Simulation summary

Task: estimate the r²SCANh result for triclinic Rb$_4$TiO$_4$ [P-1, #2].
Answer: total (electronic + ionic) dielectric constant 8.1

Q: What does r2SCAN give for orthorhombic Cr$_2$Zr$_2$TiO$_{12}$ [Pbcn, #60]?
A: The total (electronic + ionic) dielectric constant is 11.8.

Q: What does r²SCAN+rVV10 give for orthorhombic Cd$_{14}$GeTe$_{16}$ [Pmm2, #25]?
A: The total (electronic + ionic) dielectric constant is 11.5.

Task: estimate the r²SCAN, with HSE06's ε∞ result for Sr4La2Bi2Mg3NiTa4O24 [P-1].
Answer: total (electronic + ionic) dielectric constant 37.0

Task: estimate the r2SCAN result for ZnSc3InGa4TiO15 [C2].
Answer: total (electronic + ionic) dielectric constant 22.5

Task: estimate the r2SCAN result for double perovskite La$_2$MgZrO$_6$.
Answer: total (electronic + ionic) dielectric constant 27.5

Task: estimate the r²SCANh result for triclinic Ca$_{16}$La$_7$Sb$_8$AsO$_{48}$ [P1, #1].
Answer: total (electronic + ionic) dielectric constant 24.6

Task: estimate the r2SCAN result for monoclinic CaAlTaO$_5$ [P2$_1$/c, #14].
Answer: total (electronic + ionic) dielectric constant 25.7

Task: estimate the HSE06 result for Lu2ScAlO6 [P21/c].
Answer: total (electronic + ionic) dielectric constant 19.1

Q: What does r2SCAN give for orthorhombic GaAlO$_3$ [Pna2$_1$, #33]?
A: The total (electronic + ionic) dielectric constant is 13.1.

Task: estimate the HSE06 result for monoclinic Ca$_2$YGa$_3$HfSi$_2$O$_{14}$ [C2, #5].
Answer: total (electronic + ionic) dielectric constant 15.0

Q: What does r²SCAN, with HSE06's ε∞ give for orthorhombic GdGaO$_3$ (gadolinium orthogallate) [Pnma, #62]?
A: The total (electronic + ionic) dielectric constant is 20.2.

Q: What does r2SCAN give for monoclinic SrCdB$_2$O$_5$ [C2/c, #15]?
A: The total (electronic + ionic) dielectric constant is 8.9.

Q: What does r2SCAN give for wolframite indium tantalate [P2/c, #13]?
A: The total (electronic + ionic) dielectric constant is 17.0.

Task: estimate the HSE06 result for CaHfTa2O8 [C2/c].
Answer: total (electronic + ionic) dielectric constant 19.5

Task: estimate the r2SCAN result for triclinic Mg$_5$PtV$_{12}$O$_{36}$ [P-1, #2].
Answer: total (electronic + ionic) dielectric constant 15.6